Computed values

Q: What does r2SCAN+rVV10 give for stibnite antimony trisulfide [#62]?
A: The r2SCAN Boltzmann-transport lattice thermal conductivity κl along the best-conducting direction at 300 K is 2.64 W m⁻¹ K⁻¹.

Task: estimate the DFT (r2SCAN) result for LaSbSiO6 [#149] (temperature: 300).
Answer: r2SCAN Boltzmann-transport lattice thermal conductivity κl along the best-conducting direction at 300 K 9.66 W m⁻¹ K⁻¹, average lattice thermal conductivity κL at 300 K without isotope scattering (Boltzmann transport equation, r2SCAN) 9.00 W m⁻¹ K⁻¹, four-phonon contribution to the total scattering rate of heat-carrying phonons at 300 K (BTE, r2SCAN) 3.8 %, phonon mean free path at 50% cumulative lattice thermal conductivity at 300 K (BTE, r2SCAN) 30.4 nm, r2SCAN-BTE κl ∥ a at 300 K 9.66 W m⁻¹ K⁻¹ and phonon thermal conductivity along b at 300 K from r²SCAN Boltzmann transport calculations 9.66 W m⁻¹ K⁻¹

Q: What does DFT (r2SCAN) give for Al4Ge3O12 [#12] (temperature: 300)?
A: The r2SCAN Boltzmann-transport lattice thermal conductivity κl along the best-conducting direction at 300 K is 36.70 W m⁻¹ K⁻¹, the average lattice thermal conductivity κL at 300 K without isotope scattering (Boltzmann transport equation, r2SCAN) is 23.81 W m⁻¹ K⁻¹, the four-phonon contribution to the total scattering rate of heat-carrying phonons at 300 K (BTE, r2SCAN) is 2.3 %, the phonon mean free path at 50% cumulative lattice thermal conductivity at 300 K (BTE, r2SCAN) is 61.6 nm, the r2SCAN-BTE κl ∥ a at 300 K is 17.12 W m⁻¹ K⁻¹ and the phonon thermal conductivity along b at 300 K from r²SCAN Boltzmann transport calculations is 36.70 W m⁻¹ K⁻¹.

Task: estimate the r2SCAN+rVV10 result for Cs2AgTaTe4 [#2] (temperature: 300).
Answer: r2SCAN Boltzmann-transport lattice thermal conductivity κl along the best-conducting direction at 300 K 0.30 W m⁻¹ K⁻¹, average lattice thermal conductivity κL at 300 K without isotope scattering (Boltzmann transport equation, r2SCAN) 0.28 W m⁻¹ K⁻¹, four-phonon contribution to the total scattering rate of heat-carrying phonons at 300 K (BTE, r2SCAN) 17.1 %, phonon mean free path at 50% cumulative lattice thermal conductivity at 300 K (BTE, r2SCAN) 10.7 nm, r2SCAN-BTE κl ∥ a at 300 K 0.28 W m⁻¹ K⁻¹ and phonon thermal conductivity along b at 300 K from r²SCAN Boltzmann transport calculations 0.28 W m⁻¹ K⁻¹

Task: estimate the r2SCAN+rVV10 result for Ba4Bi2Te [#122] (temperature: 300).
Answer: r2SCAN Boltzmann-transport lattice thermal conductivity κl along the best-conducting direction at 300 K 1.04 W m⁻¹ K⁻¹, average lattice thermal conductivity κL at 300 K without isotope scattering (Boltzmann transport equation, r2SCAN) 1.00 W m⁻¹ K⁻¹, four-phonon contribution to the total scattering rate of heat-carrying phonons at 300 K (BTE, r2SCAN) 11.7 %, phonon mean free path at 50% cumulative lattice thermal conductivity at 300 K (BTE, r2SCAN) 11.7 nm, r2SCAN-BTE κl ∥ a at 300 K 0.98 W m⁻¹ K⁻¹ and phonon thermal conductivity along b at 300 K from r²SCAN Boltzmann transport calculations 0.98 W m⁻¹ K⁻¹

Task: estimate the DFT (r2SCAN) result for LiAgCdSnSe4 [#82] (temperature: 300).
Answer: r2SCAN Boltzmann-transport lattice thermal conductivity κl along the best-conducting direction at 300 K 1.52 W m⁻¹ K⁻¹, average lattice thermal conductivity κL at 300 K without isotope scattering (Boltzmann transport equation, r2SCAN) 1.52 W m⁻¹ K⁻¹, r2SCAN four-phonon scattering fraction for heat-carrying modes at 300 K 29 %, phonon mean free path at 50% cumulative lattice thermal conductivity at 300 K (BTE, r2SCAN) 67.8 nm, r2SCAN-BTE κl ∥ a at 300 K 1.52 W m⁻¹ K⁻¹ and phonon thermal conductivity along b at 300 K from r²SCAN Boltzmann transport calculations 1.52 W m⁻¹ K⁻¹

Q: What does DFT (r2SCAN) give for ThMnSbN [P4/nmm] (temperature: 300) (remark: without scattering by spins)?
A: The r2SCAN Boltzmann-transport lattice thermal conductivity κl along the best-conducting direction at 300 K is 10.56 W m⁻¹ K⁻¹, the average lattice thermal conductivity κL at 300 K without isotope scattering (Boltzmann transport equation, r2SCAN) is 7.94 W m⁻¹ K⁻¹, the r2SCAN-BTE κl ∥ a at 300 K is 10.56 W m⁻¹ K⁻¹, the phonon thermal conductivity along b at 300 K from r²SCAN Boltzmann transport calculations is 10.56 W m⁻¹ K⁻¹ and the phonon thermal conductivity along the c axis at 300 K from r2SCAN Boltzmann transport calculations is 2.62 W m⁻¹ K⁻¹.

Task: estimate the r2SCAN+rVV10 result for HgCdSe2 [#115] (temperature: 300).
Answer: r2SCAN Boltzmann-transport lattice thermal conductivity κl along the best-conducting direction at 300 K 0.76 W m⁻¹ K⁻¹, average lattice thermal conductivity κL at 300 K without isotope scattering (Boltzmann transport equation, r2SCAN) 0.69 W m⁻¹ K⁻¹, four-phonon contribution to the total scattering rate of heat-carrying phonons at 300 K (dispersion-corrected r2SCAN) 49 %, phonon mean free path at 50% cumulative lattice thermal conductivity at 300 K (BTE, r2SCAN) 4.6 nm, r2SCAN-BTE κl ∥ a at 300 K 0.76 W m⁻¹ K⁻¹ and phonon thermal conductivity along b at 300 K from r²SCAN Boltzmann transport calculations 0.76 W m⁻¹ K⁻¹

Q: What does DFT (r2SCAN) give for HgZnTe2 [#33]?
A: The r2SCAN Boltzmann-transport lattice thermal conductivity κl along the best-conducting direction at 300 K is 1.04 W m⁻¹ K⁻¹.

Q: What does r2SCAN+rVV10 give for Ba2SbBr [#227] (temperature: 300)?
A: The r2SCAN Boltzmann-transport lattice thermal conductivity κl along the best-conducting direction at 300 K is 0.99 W m⁻¹ K⁻¹, the average lattice thermal conductivity κL at 300 K without isotope scattering (Boltzmann transport equation, r2SCAN) is 0.99 W m⁻¹ K⁻¹, the four-phonon contribution to the total scattering rate of heat-carrying phonons at 300 K (BTE, r2SCAN) is 13.0 %, the phonon mean free path at 50% cumulative lattice thermal conductivity at 300 K (BTE, r2SCAN) is 21.7 nm, the r2SCAN-BTE κl ∥ a at 300 K is 0.99 W m⁻¹ K⁻¹ and the phonon thermal conductivity along b at 300 K from r²SCAN Boltzmann transport calculations is 0.99 W m⁻¹ K⁻¹.

Task: estimate the DFT (r2SCAN) result for aluminum antimonate [#60].
Answer: r2SCAN Boltzmann-transport lattice thermal conductivity κl along the best-conducting direction at 300 K 38.99 W m⁻¹ K⁻¹ and phonon thermal conductivity divided by linear expansion coefficient at 300 K from r2SCAN 6.82 MW/m

Task: estimate the r2SCAN+rVV10 result for KTlIn2TeSe3 [P21] (temperature: 300).
Answer: r2SCAN Boltzmann-transport lattice thermal conductivity κl along the best-conducting direction at 300 K 0.96 W m⁻¹ K⁻¹, average lattice thermal conductivity κL at 300 K without isotope scattering (Boltzmann transport equation, r2SCAN) 0.55 W m⁻¹ K⁻¹, four-phonon contribution to the total scattering rate of heat-carrying phonons at 300 K (BTE, r2SCAN) 26.0 %, phonon mean free path at 50% cumulative lattice thermal conductivity at 300 K (BTE, r2SCAN) 4.6 nm, r2SCAN-BTE κl ∥ a at 300 K 0.33 W m⁻¹ K⁻¹ and phonon thermal conductivity along b at 300 K from r²SCAN Boltzmann transport calculations 0.35 W m⁻¹ K⁻¹

Q: What does r2SCAN+rVV10 give for Sn3As4 [P-43m] (temperature: 300)?
A: The r2SCAN Boltzmann-transport lattice thermal conductivity κl along the best-conducting direction at 300 K is 9.52 W m⁻¹ K⁻¹, the average lattice thermal conductivity κL at 300 K without isotope scattering (Boltzmann transport equation, r2SCAN) is 9.89 W m⁻¹ K⁻¹, the four-phonon contribution to the total scattering rate of heat-carrying phonons at 300 K (BTE, r2SCAN) is 9.2 %, the phonon mean free path at 50% cumulative lattice thermal conductivity at 300 K (BTE, r2SCAN) is 63.3 nm, the r2SCAN-BTE κl ∥ a at 300 K is 9.52 W m⁻¹ K⁻¹ and the phonon thermal conductivity along b at 300 K from r²SCAN Boltzmann transport calculations is 9.52 W m⁻¹ K⁻¹.

Q: What does DFT (r2SCAN) give for KBa3Sn5SbO16 [#11] (temperature: 300)?
A: The r2SCAN Boltzmann-transport lattice thermal conductivity κl along the best-conducting direction at 300 K is 5.10 W m⁻¹ K⁻¹, the average lattice thermal conductivity κL at 300 K without isotope scattering (Boltzmann transport equation, r2SCAN) is 3.54 W m⁻¹ K⁻¹, the four-phonon contribution to the total scattering rate of heat-carrying phonons at 300 K (BTE, r2SCAN) is 4.7 %, the phonon mean free path at 50% cumulative lattice thermal conductivity at 300 K (BTE, r2SCAN) is 36.8 nm, the r2SCAN-BTE κl ∥ a at 300 K is 1.93 W m⁻¹ K⁻¹ and the phonon thermal conductivity along b at 300 K from r²SCAN Boltzmann transport calculations is 3.82 W m⁻¹ K⁻¹.

Task: estimate the DFT (r2SCAN) result for PtAsP [#198] (temperature: 300).
Answer: r2SCAN Boltzmann-transport lattice thermal conductivity κl along the best-conducting direction at 300 K 45.23 W m⁻¹ K⁻¹, average lattice thermal conductivity κL at 300 K without isotope scattering (Boltzmann transport equation, r2SCAN) 45.85 W m⁻¹ K⁻¹, four-phonon contribution to the total scattering rate of heat-carrying phonons at 300 K (BTE, r2SCAN) 2.8 %, phonon mean free path at 50% cumulative lattice thermal conductivity at 300 K (BTE, r2SCAN) 257.7 nm, r2SCAN-BTE κl ∥ a at 300 K 45.23 W m⁻¹ K⁻¹ and phonon thermal conductivity along b at 300 K from r²SCAN Boltzmann transport calculations 45.23 W m⁻¹ K⁻¹

Q: What does DFT (r2SCAN) give for K3Bi2V3O12 [C2/c] (temperature: 300)?
A: The r2SCAN Boltzmann-transport lattice thermal conductivity κl along the best-conducting direction at 300 K is 1.26 W m⁻¹ K⁻¹, the average lattice thermal conductivity κL at 300 K without isotope scattering (Boltzmann transport equation, r2SCAN) is 1.01 W m⁻¹ K⁻¹, the four-phonon contribution to the total scattering rate of heat-carrying phonons at 300 K (BTE, r2SCAN) is 19.5 %, the phonon mean free path at 50% cumulative lattice thermal conductivity at 300 K (BTE, r2SCAN) is 6.6 nm, the r2SCAN-BTE κl ∥ a at 300 K is 0.92 W m⁻¹ K⁻¹ and the phonon thermal conductivity along b at 300 K from r²SCAN Boltzmann transport calculations is 0.85 W m⁻¹ K⁻¹.

Q: What does DFT (r2SCAN) give for lutetium oxyhydride [#216] (temperature: 300, grain: 20)?
A: The r2SCAN Boltzmann-transport lattice thermal conductivity κl along the best-conducting direction at 300 K is 33.26 W m⁻¹ K⁻¹, the average lattice thermal conductivity κL at 300 K without isotope scattering (Boltzmann transport equation, r2SCAN) is 33.31 W m⁻¹ K⁻¹, the four-phonon contribution to the total scattering rate of heat-carrying phonons at 300 K (BTE, r2SCAN) is 8.0 %, the phonon mean free path at 50% cumulative lattice thermal conductivity at 300 K (BTE, r2SCAN) is 87.6 nm, the r2SCAN-BTE κl ∥ a at 300 K is 33.26 W m⁻¹ K⁻¹ and the phonon thermal conductivity along b at 300 K from r²SCAN Boltzmann transport calculations is 33.26 W m⁻¹ K⁻¹.

Q: What does DFT (r2SCAN) give for KNaCaSiS4 [#4] (temperature: 300)?
A: The r2SCAN Boltzmann-transport lattice thermal conductivity κl along the best-conducting direction at 300 K is 0.86 W m⁻¹ K⁻¹, the average lattice thermal conductivity κL at 300 K without isotope scattering (Boltzmann transport equation, r2SCAN) is 0.69 W m⁻¹ K⁻¹, the four-phonon contribution to the total scattering rate of heat-carrying phonons at 300 K (BTE, r2SCAN) is 19.2 %, the phonon mean free path at 50% cumulative lattice thermal conductivity at 300 K (BTE, r2SCAN) is 5.2 nm, the r2SCAN-BTE κl ∥ a at 300 K is 0.86 W m⁻¹ K⁻¹ and the phonon thermal conductivity along b at 300 K from r²SCAN Boltzmann transport calculations is 0.49 W m⁻¹ K⁻¹.

Task: estimate the DFT (r2SCAN) result for CdAl2SiP4 [#121] (temperature: 300).
Answer: r2SCAN Boltzmann-transport lattice thermal conductivity κl along the best-conducting direction at 300 K 23.11 W m⁻¹ K⁻¹, average lattice thermal conductivity κL at 300 K without isotope scattering (Boltzmann transport equation, r2SCAN) 23.10 W m⁻¹ K⁻¹, four-phonon contribution to the total scattering rate of heat-carrying phonons at 300 K (BTE, r2SCAN) 7.5 %, phonon mean free path at 50% cumulative lattice thermal conductivity at 300 K (BTE, r2SCAN) 375.1 nm, r2SCAN-BTE κl ∥ a at 300 K 23.11 W m⁻¹ K⁻¹ and phonon thermal conductivity along b at 300 K from r²SCAN Boltzmann transport calculations 23.11 W m⁻¹ K⁻¹

Task: estimate the DFT (r2SCAN) result for SrTeO3 [C2/c] (temperature: 300).
Answer: r2SCAN Boltzmann-transport lattice thermal conductivity κl along the best-conducting direction at 300 K 1.49 W m⁻¹ K⁻¹, average lattice thermal conductivity κL at 300 K without isotope scattering (Boltzmann transport equation, r2SCAN) 1.11 W m⁻¹ K⁻¹, four-phonon contribution to the total scattering rate of heat-carrying phonons at 300 K (BTE, r2SCAN) 15.3 %, phonon mean free path at 50% cumulative lattice thermal conductivity at 300 K (BTE, r2SCAN) 23.2 nm, r2SCAN-BTE κl ∥ a at 300 K 0.87 W m⁻¹ K⁻¹ and phonon thermal conductivity along b at 300 K from r²SCAN Boltzmann transport calculations 0.98 W m⁻¹ K⁻¹

Q: What does DFT (r2SCAN) give for Li3Hf2Zr2Ni4In3Pb [#8] (temperature: 300)?
A: The r2SCAN Boltzmann-transport lattice thermal conductivity κl along the best-conducting direction at 300 K is 5.70 W m⁻¹ K⁻¹, the average lattice thermal conductivity κL at 300 K without isotope scattering (Boltzmann transport equation, r2SCAN) is 5.42 W m⁻¹ K⁻¹, the four-phonon contribution to the total scattering rate of heat-carrying phonons at 300 K (BTE, r2SCAN) is 3.4 %, the phonon mean free path at 50% cumulative lattice thermal conductivity at 300 K (BTE, r2SCAN) is 73.4 nm, the r2SCAN-BTE κl ∥ a at 300 K is 5.31 W m⁻¹ K⁻¹ and the phonon thermal conductivity along b at 300 K from r²SCAN Boltzmann transport calculations is 5.70 W m⁻¹ K⁻¹.

Q: What does r2SCAN+rVV10 give for Tl2PdAs4Se6S2 [#2]?
A: The r2SCAN Boltzmann-transport lattice thermal conductivity κl along the best-conducting direction at 300 K is 0.45 W m⁻¹ K⁻¹.

Q: What does DFT (r2SCAN) give for Be2SnGeP4 [#31]?
A: The r2SCAN Boltzmann-transport lattice thermal conductivity κl along the best-conducting direction at 300 K is 45.02 W m⁻¹ K⁻¹ and the κL(isotopically pure)/κL(natural) − 1 (r2SCAN, 300 K) is 18.5 %.

Q: What does DFT (r2SCAN) give for LaAlTeO6 [#188] (temperature: 300)?
A: The r2SCAN Boltzmann-transport lattice thermal conductivity κl along the best-conducting direction at 300 K is 11.73 W m⁻¹ K⁻¹, the average lattice thermal conductivity κL at 300 K without isotope scattering (Boltzmann transport equation, r2SCAN) is 11.67 W m⁻¹ K⁻¹, the four-phonon contribution to the total scattering rate of heat-carrying phonons at 300 K (BTE, r2SCAN) is 2.9 %, the phonon mean free path at 50% cumulative lattice thermal conductivity at 300 K (BTE, r2SCAN) is 49.9 nm, the r2SCAN-BTE κl ∥ a at 300 K is 11.73 W m⁻¹ K⁻¹ and the phonon thermal conductivity along b at 300 K from r²SCAN Boltzmann transport calculations is 11.73 W m⁻¹ K⁻¹.

Task: estimate the DFT (r2SCAN) result for thorium(IV) phosphide [#220] (temperature: 300).
Answer: r2SCAN Boltzmann-transport lattice thermal conductivity κl along the best-conducting direction at 300 K 4.41 W m⁻¹ K⁻¹, average lattice thermal conductivity κL at 300 K without isotope scattering (Boltzmann transport equation, r2SCAN) 4.41 W m⁻¹ K⁻¹, four-phonon contribution to the total scattering rate of heat-carrying phonons at 300 K (BTE, r2SCAN) 4.4 %, phonon mean free path at 50% cumulative lattice thermal conductivity at 300 K (BTE, r2SCAN) 35.5 nm, r2SCAN-BTE κl ∥ a at 300 K 4.41 W m⁻¹ K⁻¹ and phonon thermal conductivity along b at 300 K from r²SCAN Boltzmann transport calculations 4.41 W m⁻¹ K⁻¹

Q: What does DFT (r2SCAN) give for BeGa2GeN4 [#31] (temperature: 300)?
A: The r2SCAN Boltzmann-transport lattice thermal conductivity κl along the best-conducting direction at 300 K is 70.88 W m⁻¹ K⁻¹, the average lattice thermal conductivity κL at 300 K without isotope scattering (Boltzmann transport equation, r2SCAN) is 76.42 W m⁻¹ K⁻¹, the four-phonon contribution to the total scattering rate of heat-carrying phonons at 300 K (BTE, r2SCAN) is 1.8 %, the phonon mean free path at 50% cumulative lattice thermal conductivity at 300 K (BTE, r2SCAN) is 271.0 nm, the r2SCAN-BTE κl ∥ a at 300 K is 62.53 W m⁻¹ K⁻¹ and the phonon thermal conductivity along b at 300 K from r²SCAN Boltzmann transport calculations is 69.98 W m⁻¹ K⁻¹.

Task: estimate the DFT (r2SCAN) result for AgCuGa2O4 [#187].
Answer: r2SCAN Boltzmann-transport lattice thermal conductivity κl along the best-conducting direction at 300 K 27.65 W m⁻¹ K⁻¹

Task: estimate the DFT (r2SCAN) result for AlSiCN [P3m1] (temperature: 300).
Answer: r2SCAN Boltzmann-transport lattice thermal conductivity κl along the best-conducting direction at 300 K 333.84 W m⁻¹ K⁻¹, average lattice thermal conductivity κL at 300 K without isotope scattering (Boltzmann transport equation, r2SCAN) 308.54 W m⁻¹ K⁻¹, four-phonon contribution to the total scattering rate of heat-carrying phonons at 300 K (BTE, r2SCAN) 2.0 %, phonon mean free path at 50% cumulative lattice thermal conductivity at 300 K (BTE, r2SCAN) 449.6 nm, r2SCAN-BTE κl ∥ a at 300 K 333.84 W m⁻¹ K⁻¹ and phonon thermal conductivity along b at 300 K from r²SCAN Boltzmann transport calculations 333.84 W m⁻¹ K⁻¹

Task: estimate the DFT (r2SCAN) result for antifluorite Mg2Ge [Fm-3m].
Answer: r2SCAN Boltzmann-transport lattice thermal conductivity κl along the best-conducting direction at 300 K 10.12 W m⁻¹ K⁻¹

Q: What does r2SCAN+rVV10 give for NiAs-type magnesium sulfide (temperature: 300, grain: 20)?
A: The r2SCAN Boltzmann-transport lattice thermal conductivity κl along the best-conducting direction at 300 K is 11.35 W m⁻¹ K⁻¹, the average lattice thermal conductivity κL at 300 K without isotope scattering (Boltzmann transport equation, r2SCAN) is 10.85 W m⁻¹ K⁻¹, the four-phonon contribution to the total scattering rate of heat-carrying phonons at 300 K (BTE, r2SCAN) is 14.4 %, the phonon mean free path at 50% cumulative lattice thermal conductivity at 300 K (BTE, r2SCAN) is 14.4 nm, the r2SCAN-BTE κl ∥ a at 300 K is 9.78 W m⁻¹ K⁻¹ and the phonon thermal conductivity along b at 300 K from r²SCAN Boltzmann transport calculations is 9.78 W m⁻¹ K⁻¹.

Task: estimate the r2SCAN+rVV10 result for InGaAsP [#160].
Answer: r2SCAN Boltzmann-transport lattice thermal conductivity κl along the best-conducting direction at 300 K 22.57 W m⁻¹ K⁻¹

Task: estimate the r2SCAN+rVV10 result for Cd2In6Sn2AsP9 [C2] (temperature: 300).
Answer: r2SCAN Boltzmann-transport lattice thermal conductivity κl along the best-conducting direction at 300 K 22.42 W m⁻¹ K⁻¹, average lattice thermal conductivity κL at 300 K without isotope scattering (Boltzmann transport equation, r2SCAN) 21.54 W m⁻¹ K⁻¹, four-phonon contribution to the total scattering rate of heat-carrying phonons at 300 K (BTE, r2SCAN) 19.0 %, phonon mean free path at 50% cumulative lattice thermal conductivity at 300 K (BTE, r2SCAN) 393.4 nm, r2SCAN-BTE κl ∥ a at 300 K 18.55 W m⁻¹ K⁻¹ and phonon thermal conductivity along b at 300 K from r²SCAN Boltzmann transport calculations 21.99 W m⁻¹ K⁻¹